Relaxed structures from a DFT study of the etch step (*Ge)GeF3 + HF(g) → *GeH + GeF4(g) (HF breaking the last Ge-Ge back bond; once the site has reacted with 2 F2) on Ge(100)-(2×1), with one F on each dimer atom

They can include metastable forms, forms that only their symmetry keeps from distorting, and reference structures, such as a clean host or a free molecule. Many lattices were held, and may come from another functional. Learned potentials proposed many of the starting structures, and made any amorphous part.

A slab (13 F, 56 Ge and 17 H atoms), relaxed in r2SCAN+rVV10 with the first 32 atoms held:
86
Lattice="11.3135 0 0 0 11.3135 0 0 0 25" pbc="T T F"
H 3.677 0.849 6.007
H 9.331 0.846 6
H 4.808 1.98 6.007
H 10.467 1.982 6
H 0.846 3.674 6
H 6.505 3.677 6.007
H 1.982 4.811 6
H 7.637 4.808 6.007
H 3.674 6.503 6
H 9.334 6.505 6.007
H 4.811 7.639 6
H 10.465 7.637 6.007
H 0.849 9.334 6.007
H 6.503 9.331 6
H 1.98 10.465 6.007
H 7.639 10.467 6
Ge 2.828 0 6.937
Ge 8.485 0 6.937
Ge 0 2.828 6.937
Ge 5.657 2.828 6.937
Ge 2.828 5.657 6.937
Ge 8.485 5.657 6.937
Ge 0 8.485 6.937
Ge 5.657 8.485 6.937
Ge 1.414 1.414 8.352
Ge 7.071 1.414 8.352
Ge 4.243 4.243 8.352
Ge 9.899 4.243 8.352
Ge 1.414 7.071 8.352
Ge 7.071 7.071 8.352
Ge 4.243 9.899 8.352
Ge 9.899 9.899 8.352
Ge 5.678 11.296 9.747
Ge 11.294 0.019 9.774
Ge 2.828 2.838 9.758
Ge 8.517 2.802 9.766
Ge 5.64 5.679 9.766
Ge 11.298 5.65 9.765
Ge 2.848 8.471 9.763
Ge 8.479 8.484 9.77
Ge 4.258 1.396 11.112
Ge 7.067 4.227 11.103
Ge 1.414 9.893 11.117
Ge 1.399 4.241 11.184
Ge 9.858 7.045 11.18
Ge 4.246 7.08 11.246
Ge 7.098 9.92 11.21
Ge 9.905 1.419 11.272
Ge 2.832 0.004 12.498
Ge 5.684 2.81 12.49
Ge 0.005 8.476 12.51
Ge 8.419 5.588 12.591
Ge 2.775 5.658 12.627
Ge 0.044 2.849 12.686
Ge 5.647 8.564 12.661
Ge 8.476 11.31 12.715
Ge 4.202 4.143 13.874
Ge 1.508 1.392 14.034
Ge 1.399 7.13 14.036
Ge 7.244 7.266 13.993
Ge 10.024 9.905 14.035
Ge 4.208 9.992 14.045
Ge 7.002 1.457 14.064
Ge 9.927 4.318 14.054
H 5.2 5.088 14.548
Ge 5.12 0.558 15.327
Ge 3.357 2.362 15.303
Ge 8.671 2.694 15.347
Ge 10.855 6.198 15.313
Ge 9.139 8.047 15.325
Ge 2.346 9.013 15.265
Ge 0.593 10.821 15.278
F 9.887 1.388 15.41
F 7.307 4.839 15.49
F 6.085 6.894 15.46
Ge 5.942 5.218 16.587
F 4.311 5.741 16.726
F 5.614 3.52 16.762
F 5.569 0.08 16.933
F 2.784 2.849 16.862
F 11.274 5.735 16.931
F 8.588 8.46 16.917
F 2.784 8.587 16.89
F 8.45 2.945 17.032
F 0.262 11.108 16.955
F 6.784 5.82 17.923

A slab (13 F, 56 Ge and 17 H atoms), relaxed in r2SCAN+rVV10 with the first 32 atoms held:
86
Lattice="11.3135 0 0 0 11.3135 0 0 0 25" pbc="T T F"
H 3.677 0.849 6.007
H 9.331 0.846 6
H 4.808 1.98 6.007
H 10.467 1.982 6
H 0.846 3.674 6
H 6.505 3.677 6.007
H 1.982 4.811 6
H 7.637 4.808 6.007
H 3.674 6.503 6
H 9.334 6.505 6.007
H 4.811 7.639 6
H 10.465 7.637 6.007
H 0.849 9.334 6.007
H 6.503 9.331 6
H 1.98 10.465 6.007
H 7.639 10.467 6
Ge 2.828 0 6.937
Ge 8.485 0 6.937
Ge 0 2.828 6.937
Ge 5.657 2.828 6.937
Ge 2.828 5.657 6.937
Ge 8.485 5.657 6.937
Ge 0 8.485 6.937
Ge 5.657 8.485 6.937
Ge 1.414 1.414 8.352
Ge 7.071 1.414 8.352
Ge 4.243 4.243 8.352
Ge 9.899 4.243 8.352
Ge 1.414 7.071 8.352
Ge 7.071 7.071 8.352
Ge 4.243 9.899 8.352
Ge 9.899 9.899 8.352
Ge 5.678 11.297 9.748
Ge 11.294 0.019 9.773
Ge 2.828 2.838 9.758
Ge 8.517 2.802 9.769
Ge 5.641 5.679 9.767
Ge 11.297 5.651 9.764
Ge 2.849 8.47 9.763
Ge 8.478 8.485 9.77
Ge 4.259 1.4 11.115
Ge 7.067 4.229 11.107
Ge 1.414 9.894 11.114
Ge 1.399 4.242 11.181
Ge 9.855 7.044 11.179
Ge 4.247 7.078 11.249
Ge 7.096 9.918 11.21
Ge 9.906 1.418 11.273
Ge 2.831 0.005 12.495
Ge 5.684 2.814 12.498
Ge 0.003 8.476 12.503
Ge 8.417 5.591 12.597
Ge 2.774 5.656 12.628
Ge 0.046 2.85 12.685
Ge 5.649 8.561 12.666
Ge 8.474 11.307 12.713
Ge 4.198 4.144 13.884
Ge 1.509 1.392 14.032
Ge 1.397 7.134 14.029
Ge 7.245 7.265 14.007
Ge 10.023 9.901 14.028
Ge 4.203 9.991 14.044
Ge 7 1.453 14.063
Ge 9.927 4.314 14.053
H 5.171 5.098 14.58
Ge 5.118 0.554 15.326
Ge 3.354 2.357 15.308
Ge 8.672 2.686 15.343
Ge 10.859 6.196 15.309
Ge 9.147 8.048 15.332
Ge 2.337 9.019 15.262
Ge 0.584 10.827 15.272
F 9.89 1.379 15.389
F 7.293 4.798 15.481
F 6.1 6.875 15.48
Ge 5.96 5.201 16.611
F 5.616 3.509 16.802
F 4.34 5.745 16.785
F 5.57 0.066 16.928
F 2.779 2.837 16.868
F 11.294 5.734 16.924
F 8.611 8.472 16.926
F 2.775 8.588 16.886
F 8.466 2.926 17.031
F 0.254 11.107 16.951
F 6.853 5.806 17.914

A slab (13 F, 56 Ge and 17 H atoms), relaxed in r2SCAN+rVV10 with the first 32 atoms held:
86
Lattice="11.3135 0 0 0 11.3135 0 0 0 25" pbc="T T F"
H 3.677 0.849 6.007
H 9.331 0.846 6
H 4.808 1.98 6.007
H 10.467 1.982 6
H 0.846 3.674 6
H 6.505 3.677 6.007
H 1.982 4.811 6
H 7.637 4.808 6.007
H 3.674 6.503 6
H 9.334 6.505 6.007
H 4.811 7.639 6
H 10.465 7.637 6.007
H 0.849 9.334 6.007
H 6.503 9.331 6
H 1.98 10.465 6.007
H 7.639 10.467 6
Ge 2.828 0 6.937
Ge 8.485 0 6.937
Ge 0 2.828 6.937
Ge 5.657 2.828 6.937
Ge 2.828 5.657 6.937
Ge 8.485 5.657 6.937
Ge 0 8.485 6.937
Ge 5.657 8.485 6.937
Ge 1.414 1.414 8.352
Ge 7.071 1.414 8.352
Ge 4.243 4.243 8.352
Ge 9.899 4.243 8.352
Ge 1.414 7.071 8.352
Ge 7.071 7.071 8.352
Ge 4.243 9.899 8.352
Ge 9.899 9.899 8.352
Ge 11.297 0.019 9.769
Ge 2.826 2.837 9.761
Ge 8.514 2.803 9.765
Ge 11.304 5.646 9.761
Ge 5.639 5.679 9.766
Ge 2.851 8.468 9.764
Ge 8.477 8.483 9.765
Ge 5.673 11.305 9.758
Ge 4.265 1.423 11.135
Ge 7.072 4.233 11.105
Ge 1.421 9.899 11.112
Ge 1.399 4.239 11.19
Ge 9.868 7.045 11.163
Ge 7.083 9.9 11.207
Ge 9.902 1.416 11.263
Ge 4.238 7.067 11.252
Ge 2.834 0.012 12.499
Ge 5.68 2.858 12.525
Ge 0.006 8.476 12.492
Ge 2.789 5.626 12.642
Ge 8.423 5.613 12.574
Ge 0.032 2.845 12.688
Ge 5.654 8.533 12.671
Ge 8.482 11.286 12.687
Ge 1.487 1.375 14.044
Ge 6.986 1.415 14.025
Ge 4.231 4.185 13.962
Ge 9.919 4.345 14.046
Ge 1.392 7.119 14.008
Ge 7.228 7.217 14.021
Ge 10.018 9.886 14.022
Ge 4.206 9.974 14.033
H 5.068 5.101 14.831
Ge 2.336 9 15.241
Ge 5.108 0.542 15.313
Ge 3.348 2.347 15.268
Ge 8.676 2.65 15.272
Ge 10.851 6.218 15.315
F 6.267 6.489 15.328
Ge 9.119 8.046 15.32
Ge 0.579 10.797 15.271
F 9.913 1.396 15.419
F 6.043 3.806 16.622
F 5.578 0.121 16.933
F 2.918 2.82 16.886
F 8.237 5.538 16.947
F -0.001 5.733 16.918
F 2.778 8.545 16.861
F 8.619 8.505 16.918
F 8.431 2.927 16.98
F 0.24 11.078 16.95
Ge 6.89 4.817 17.719
F 5.81 6.054 18.124
F 7.302 4.025 19.147

A slab (13 F, 56 Ge and 17 H atoms), relaxed in r2SCAN+rVV10 with the first 32 atoms held:
86
Lattice="11.3135 0 0 0 11.3135 0 0 0 25" pbc="T T F"
H 3.677 0.849 6.007
H 9.331 0.846 6
H 4.808 1.98 6.007
H 10.467 1.982 6
H 0.846 3.674 6
H 6.505 3.677 6.007
H 1.982 4.811 6
H 7.637 4.808 6.007
H 3.674 6.503 6
H 9.334 6.505 6.007
H 4.811 7.639 6
H 10.465 7.637 6.007
H 0.849 9.334 6.007
H 6.503 9.331 6
H 1.98 10.465 6.007
H 7.639 10.467 6
Ge 2.828 0 6.937
Ge 8.485 0 6.937
Ge 0 2.828 6.937
Ge 5.657 2.828 6.937
Ge 2.828 5.657 6.937
Ge 8.485 5.657 6.937
Ge 0 8.485 6.937
Ge 5.657 8.485 6.937
Ge 1.414 1.414 8.352
Ge 7.071 1.414 8.352
Ge 4.243 4.243 8.352
Ge 9.899 4.243 8.352
Ge 1.414 7.071 8.352
Ge 7.071 7.071 8.352
Ge 4.243 9.899 8.352
Ge 9.899 9.899 8.352
Ge 11.297 0.019 9.769
Ge 2.82 2.842 9.759
Ge 8.515 2.804 9.763
Ge 11.305 5.647 9.772
Ge 5.641 5.679 9.765
Ge 2.851 8.466 9.765
Ge 8.48 8.481 9.766
Ge 5.673 11.304 9.75
Ge 4.251 1.411 11.117
Ge 7.069 4.231 11.104
Ge 1.416 9.894 11.111
Ge 1.411 4.246 11.207
Ge 9.86 7.043 11.178
Ge 7.091 9.911 11.197
Ge 9.908 1.423 11.261
Ge 4.246 7.071 11.251
Ge 2.827 0.008 12.497
Ge 5.668 2.836 12.496
Ge 0.005 8.478 12.502
Ge 8.407 5.61 12.589
Ge 0.027 2.853 12.695
Ge 2.814 5.633 12.662
Ge 5.66 8.551 12.655
Ge 8.49 11.292 12.682
Ge 1.485 1.379 14.04
Ge 6.982 1.417 14.001
Ge 4.258 4.164 13.961
Ge 1.398 7.12 14.015
Ge 7.213 7.239 14.021
Ge 10.019 9.898 14.031
Ge 4.207 9.977 14.028
Ge 9.908 4.342 14.06
H 5.171 5.019 14.817
Ge 2.344 9.001 15.245
Ge 5.115 0.54 15.306
Ge 3.349 2.342 15.269
Ge 8.632 2.666 15.279
Ge 10.849 6.223 15.312
F 6.17 6.593 15.314
Ge 9.118 8.051 15.314
Ge 0.586 10.804 15.28
F 9.856 1.419 15.532
F 8.262 5.603 16.683
F 5.592 0.103 16.919
F 2.883 2.828 16.873
F 8.19 2.982 16.934
F 11.29 5.757 16.927
F 2.8 8.543 16.861
F 8.626 8.489 16.923
F 5.822 4.245 16.994
F 0.257 11.092 16.96
Ge 6.967 5.249 17.755
F 6.208 6.702 18.16
F 7.571 4.552 19.165

A slab (13 F, 56 Ge and 17 H atoms), relaxed in r2SCAN+rVV10 with the first 32 atoms held:
86
Lattice="11.3135 0 0 0 11.3135 0 0 0 25" pbc="T T F"
H 3.677 0.849 6.007
H 9.331 0.846 6
H 4.808 1.98 6.007
H 10.467 1.982 6
H 0.846 3.674 6
H 6.505 3.677 6.007
H 1.982 4.811 6
H 7.637 4.808 6.007
H 3.674 6.503 6
H 9.334 6.505 6.007
H 4.811 7.639 6
H 10.465 7.637 6.007
H 0.849 9.334 6.007
H 6.503 9.331 6
H 1.98 10.465 6.007
H 7.639 10.467 6
Ge 2.828 0 6.937
Ge 8.485 0 6.937
Ge 0 2.828 6.937
Ge 5.657 2.828 6.937
Ge 2.828 5.657 6.937
Ge 8.485 5.657 6.937
Ge 0 8.485 6.937
Ge 5.657 8.485 6.937
Ge 1.414 1.414 8.352
Ge 7.071 1.414 8.352
Ge 4.243 4.243 8.352
Ge 9.899 4.243 8.352
Ge 1.414 7.071 8.352
Ge 7.071 7.071 8.352
Ge 4.243 9.899 8.352
Ge 9.899 9.899 8.352
Ge 5.661 0.018 9.747
Ge 11.29 0.021 9.767
Ge 2.834 2.836 9.767
Ge 8.506 2.802 9.77
Ge 0.011 5.637 9.775
Ge 5.641 5.669 9.768
Ge 2.846 8.459 9.761
Ge 8.474 8.49 9.755
Ge 7.055 4.218 11.123
Ge 9.853 7.032 11.143
Ge 1.405 9.886 11.097
Ge 4.257 1.424 11.161
Ge 1.448 4.241 11.225
Ge 4.253 7.073 11.244
Ge 7.106 9.964 11.163
Ge 9.902 1.421 11.265
Ge 11.294 8.463 12.471
Ge 2.815 11.295 12.493
Ge 5.689 2.839 12.582
Ge 8.427 5.596 12.567
Ge 5.664 8.605 12.57
Ge 0.035 2.847 12.677
Ge 2.83 5.662 12.707
Ge 8.475 11.307 12.711
Ge 7.158 7.239 13.908
Ge 1.404 1.297 14.012
Ge 4.178 4.105 14.049
Ge 9.905 4.296 14.045
Ge 1.34 7.11 14.004
Ge 9.951 9.815 14.02
Ge 4.205 9.946 14.013
Ge 6.995 1.412 14.099
F 5.736 6.684 14.93
Ge 2.314 8.978 15.2
Ge 5.082 0.499 15.322
Ge 3.248 2.211 15.267
Ge 10.8 6.185 15.306
Ge 9.021 7.97 15.318
Ge 0.509 10.738 15.278
F 9.914 1.353 15.357
Ge 8.684 2.656 15.352
F 7.303 4.793 15.496
Ge 5.571 4.713 15.939
F 2.919 5.866 16.242
F 5.706 3.084 16.616
H 2.954 6.683 16.718
F 2.793 8.361 16.803
F 2.781 2.737 16.855
F 11.229 5.783 16.94
F 8.548 8.442 16.919
F 5.484 11.296 16.928
F 8.57 2.911 17.044
F 0.211 11.032 16.961
F 5.474 5.657 17.354

A slab (13 F, 56 Ge and 17 H atoms), relaxed in r2SCAN+rVV10 with the first 32 atoms held:
86
Lattice="11.3135 0 0 0 11.3135 0 0 0 25" pbc="T T F"
H 3.677 0.849 6.007
H 9.331 0.846 6
H 4.808 1.98 6.007
H 10.467 1.982 6
H 0.846 3.674 6
H 6.505 3.677 6.007
H 1.982 4.811 6
H 7.637 4.808 6.007
H 3.674 6.503 6
H 9.334 6.505 6.007
H 4.811 7.639 6
H 10.465 7.637 6.007
H 0.849 9.334 6.007
H 6.503 9.331 6
H 1.98 10.465 6.007
H 7.639 10.467 6
Ge 2.828 0 6.937
Ge 8.485 0 6.937
Ge 0 2.828 6.937
Ge 5.657 2.828 6.937
Ge 2.828 5.657 6.937
Ge 8.485 5.657 6.937
Ge 0 8.485 6.937
Ge 5.657 8.485 6.937
Ge 1.414 1.414 8.352
Ge 7.071 1.414 8.352
Ge 4.243 4.243 8.352
Ge 9.899 4.243 8.352
Ge 1.414 7.071 8.352
Ge 7.071 7.071 8.352
Ge 4.243 9.899 8.352
Ge 9.899 9.899 8.352
Ge 5.663 0.015 9.742
Ge 11.292 0.015 9.771
Ge 2.831 2.841 9.766
Ge 8.511 2.799 9.765
Ge 0.008 5.64 9.774
Ge 5.636 5.672 9.766
Ge 2.844 8.461 9.762
Ge 8.48 8.487 9.76
Ge 4.256 1.421 11.146
Ge 7.062 4.222 11.106
Ge 1.404 9.878 11.11
Ge 1.444 4.248 11.224
Ge 9.866 7.037 11.156
Ge 4.247 7.074 11.248
Ge 7.103 9.959 11.162
Ge 9.901 1.416 11.264
Ge 11.311 8.451 12.507
Ge 2.818 11.302 12.487
Ge 5.702 2.828 12.551
Ge 8.418 5.603 12.559
Ge 5.654 8.61 12.573
Ge 0.026 2.855 12.67
Ge 2.819 5.669 12.715
Ge 8.474 11.298 12.708
Ge 7.152 7.243 13.906
Ge 1.385 1.294 13.998
Ge 4.187 4.089 14.001
Ge 9.889 4.299 14.032
Ge 9.946 9.813 14.03
Ge 4.182 9.939 14.013
Ge 6.993 1.41 14.087
Ge 1.351 7.102 14.07
F 5.724 6.672 14.917
Ge 3.262 2.19 15.213
Ge 5.094 0.477 15.314
F 9.911 1.361 15.337
Ge 8.677 2.656 15.344
Ge 10.783 6.165 15.324
Ge 9.014 7.962 15.324
Ge 2.321 8.983 15.263
Ge 0.512 10.732 15.272
F 7.309 4.831 15.543
Ge 5.566 4.71 15.894
F 2.52 5.264 16.199
F 5.7 3.082 16.583
H 2.455 4.47 16.708
F 2.759 2.816 16.805
F 5.501 0.008 16.931
F 8.521 8.427 16.921
F 2.797 8.583 16.884
F 0.221 11.089 16.945
F 8.557 2.894 17.038
F 11.111 5.689 16.961
F 5.301 5.628 17.302

A slab (9 F, 55 Ge and 17 H atoms), relaxed in r2SCAN+rVV10 with the first 32 atoms held:
81
Lattice="11.3135 0 0 0 11.3135 0 0 0 25" pbc="T T F"
H 3.677 0.849 6.007
H 9.331 0.846 6
H 4.808 1.98 6.007
H 10.467 1.982 6
H 0.846 3.674 6
H 6.505 3.677 6.007
H 1.982 4.811 6
H 7.637 4.808 6.007
H 3.674 6.503 6
H 9.334 6.505 6.007
H 4.811 7.639 6
H 10.465 7.637 6.007
H 0.849 9.334 6.007
H 6.503 9.331 6
H 1.98 10.465 6.007
H 7.639 10.467 6
Ge 2.828 0 6.937
Ge 8.485 0 6.937
Ge 0 2.828 6.937
Ge 5.657 2.828 6.937
Ge 2.828 5.657 6.937
Ge 8.485 5.657 6.937
Ge 0 8.485 6.937
Ge 5.657 8.485 6.937
Ge 1.414 1.414 8.352
Ge 7.071 1.414 8.352
Ge 4.243 4.243 8.352
Ge 9.899 4.243 8.352
Ge 1.414 7.071 8.352
Ge 7.071 7.071 8.352
Ge 4.243 9.899 8.352
Ge 9.899 9.899 8.352
Ge 11.296 0.019 9.767
Ge 2.82 2.842 9.759
Ge 8.511 2.804 9.761
Ge 0.002 5.645 9.769
Ge 5.639 5.678 9.763
Ge 2.85 8.466 9.765
Ge 8.475 8.486 9.762
Ge 5.671 11.304 9.759
Ge 4.251 1.42 11.125
Ge 7.067 4.231 11.099
Ge 1.416 9.898 11.111
Ge 1.416 4.242 11.214
Ge 9.874 7.053 11.153
Ge 7.079 9.897 11.209
Ge 9.902 1.418 11.255
Ge 4.24 7.067 11.252
Ge 2.821 0.012 12.501
Ge 5.668 2.848 12.508
Ge 8.433 5.618 12.544
Ge 0.002 8.483 12.501
Ge 0.023 2.846 12.687
Ge 2.817 5.631 12.677
Ge 5.648 8.529 12.674
Ge 8.482 11.289 12.678
Ge 1.464 1.374 14.047
Ge 6.986 1.415 13.996
Ge 4.256 4.164 13.994
Ge 9.899 4.334 14.028
Ge 1.383 7.119 14.018
Ge 7.236 7.203 14.001
Ge 10.006 9.898 14.034
Ge 4.19 9.968 14.03
H 5.142 4.974 14.931
Ge 5.114 0.529 15.295
Ge 3.338 2.32 15.263
Ge 8.544 2.759 15.282
Ge 10.834 6.205 15.303
F 6.354 6.415 15.314
Ge 9.112 8.044 15.307
Ge 2.318 9.006 15.251
Ge 0.558 10.808 15.291
F 9.715 1.578 15.849
F 7.836 3.431 16.708
F 5.586 0.094 16.91
F 2.91 2.797 16.879
F 11.267 5.726 16.916
F 8.602 8.462 16.912
F 2.765 8.557 16.87
F 0.227 11.092 16.969

A slab (9 F, 55 Ge and 17 H atoms), relaxed in r2SCAN+rVV10 with the first 32 atoms held:
81
Lattice="11.3135 0 0 0 11.3135 0 0 0 25" pbc="T T F"
H 3.677 0.848 6.007
H 9.331 0.846 6
H 4.808 1.98 6.007
H 10.467 1.982 6
H 0.846 3.674 6
H 6.505 3.677 6.007
H 1.982 4.811 6
H 7.637 4.808 6.007
H 3.674 6.503 6
H 9.334 6.505 6.007
H 4.811 7.639 6
H 10.465 7.637 6.007
H 0.848 9.334 6.007
H 6.503 9.331 6
H 1.98 10.465 6.007
H 7.639 10.467 6
Ge 2.828 0 6.937
Ge 8.485 0 6.937
Ge 0 2.828 6.937
Ge 5.657 2.828 6.937
Ge 2.828 5.657 6.937
Ge 8.485 5.657 6.937
Ge 0 8.485 6.937
Ge 5.657 8.485 6.937
Ge 1.414 1.414 8.352
Ge 7.071 1.414 8.352
Ge 4.243 4.243 8.352
Ge 9.899 4.243 8.352
Ge 1.414 7.071 8.352
Ge 7.071 7.071 8.352
Ge 4.243 9.899 8.352
Ge 9.899 9.899 8.352
Ge 11.298 0.016 9.768
Ge 2.821 2.841 9.759
Ge 8.512 2.803 9.763
Ge 0.002 5.645 9.769
Ge 5.639 5.678 9.764
Ge 2.852 8.464 9.767
Ge 8.474 8.487 9.763
Ge 5.671 11.303 9.762
Ge 4.252 1.422 11.131
Ge 7.069 4.233 11.101
Ge 1.42 9.897 11.114
Ge 1.416 4.24 11.212
Ge 9.877 7.057 11.152
Ge 7.075 9.891 11.216
Ge 9.903 1.414 11.256
Ge 4.241 7.063 11.256
Ge 2.823 0.011 12.506
Ge 5.67 2.852 12.513
Ge 8.437 5.621 12.543
Ge 0.006 8.484 12.503
Ge 0.024 2.843 12.686
Ge 2.815 5.627 12.678
Ge 5.648 8.519 12.687
Ge 8.48 11.287 12.68
Ge 6.988 1.42 13.998
Ge 4.252 4.163 14
Ge 9.901 4.335 14.024
Ge 1.389 7.119 14.018
Ge 7.239 7.191 14.012
Ge 10.008 9.899 14.034
Ge 4.193 9.968 14.036
Ge 1.463 1.371 14.051
H 5.129 4.98 14.939
Ge 5.117 0.532 15.297
Ge 3.335 2.318 15.269
Ge 8.563 2.749 15.281
Ge 10.84 6.204 15.299
F 6.386 6.375 15.329
Ge 9.116 8.043 15.305
Ge 2.32 9.006 15.255
Ge 0.557 10.806 15.297
F 9.747 1.556 15.799
F 7.898 3.378 16.746
F 5.594 0.092 16.909
F 2.908 2.793 16.887
F 11.279 5.716 16.908
F 8.607 8.462 16.911
F 2.762 8.555 16.877
F 0.224 11.089 16.975

A slab (9 F, 55 Ge and 17 H atoms), relaxed in r2SCAN+rVV10 with the first 32 atoms held:
81
Lattice="11.3135 0 0 0 11.3135 0 0 0 25" pbc="T T F"
H 3.677 0.849 6.007
H 9.331 0.846 6
H 4.808 1.98 6.007
H 10.467 1.982 6
H 0.846 3.674 6
H 6.505 3.677 6.007
H 1.982 4.811 6
H 7.637 4.808 6.007
H 3.674 6.503 6
H 9.334 6.505 6.007
H 4.811 7.639 6
H 10.465 7.637 6.007
H 0.849 9.334 6.007
H 6.503 9.331 6
H 1.98 10.465 6.007
H 7.639 10.467 6
Ge 2.828 0 6.937
Ge 8.485 0 6.937
Ge 0 2.828 6.937
Ge 5.657 2.828 6.937
Ge 2.828 5.657 6.937
Ge 8.485 5.657 6.937
Ge 0 8.485 6.937
Ge 5.657 8.485 6.937
Ge 1.414 1.414 8.352
Ge 7.071 1.414 8.352
Ge 4.243 4.243 8.352
Ge 9.899 4.243 8.352
Ge 1.414 7.071 8.352
Ge 7.071 7.071 8.352
Ge 4.243 9.899 8.352
Ge 9.899 9.899 8.352
Ge 11.297 0.018 9.768
Ge 2.82 2.842 9.759
Ge 8.511 2.804 9.763
Ge 0 5.646 9.77
Ge 5.64 5.678 9.763
Ge 2.852 8.464 9.765
Ge 8.475 8.487 9.762
Ge 5.671 11.306 9.758
Ge 4.251 1.421 11.127
Ge 7.067 4.231 11.102
Ge 1.418 9.895 11.111
Ge 1.416 4.242 11.212
Ge 9.871 7.054 11.154
Ge 7.08 9.899 11.208
Ge 9.904 1.417 11.258
Ge 4.243 7.065 11.254
Ge 2.824 0.009 12.5
Ge 5.666 2.849 12.509
Ge 8.433 5.618 12.549
Ge 0.001 8.483 12.501
Ge 0.026 2.846 12.687
Ge 2.816 5.631 12.677
Ge 5.654 8.529 12.674
Ge 8.482 11.289 12.682
Ge 1.468 1.373 14.044
Ge 6.986 1.42 13.997
Ge 4.253 4.164 13.996
Ge 9.903 4.336 14.028
Ge 1.386 7.121 14.016
Ge 7.237 7.205 14.005
Ge 10.008 9.898 14.035
Ge 4.2 9.971 14.032
H 5.144 4.974 14.926
Ge 2.325 9.007 15.246
Ge 5.117 0.535 15.299
Ge 3.337 2.32 15.267
Ge 8.563 2.747 15.277
Ge 10.842 6.203 15.305
F 6.346 6.426 15.319
Ge 9.117 8.043 15.31
Ge 0.564 10.807 15.286
F 9.748 1.545 15.779
F 7.908 3.37 16.749
F 5.593 0.099 16.912
F 2.906 2.795 16.883
F 11.289 5.717 16.912
F 8.604 8.467 16.914
F 2.768 8.555 16.867
F 0.235 11.094 16.965
